Simulation summary

At the r2SCAN level, NaEuCu2F8 [No. 97] shows a formation enthalpy of -2.8 eV/atom.